Crystal  System  Method  Remark  Hafnium 4f7/2 core-electron binding energy shift (ΔCEBE) from the same level in the substrate [eV]
amorphous HfO2 with 6.7 F atoms/nm²  surface Hf atom (bonded to 7 O, and to F of the adsorbate; 4.5 Å below the adsorbate-free surface's top heavy atom) beside reacted F2 (split into 2 × F (on Hf)), coverage 0.84 per nm²  HSE06 ΔSCF on r²SCAN+rVV10 geometries  its lab check passed, but had no case like this; one small patch, and a learned potential made the glass; the surface is metastable, as it has a lower form; other products may be lower; less sure for a transition metal in a compound  0.19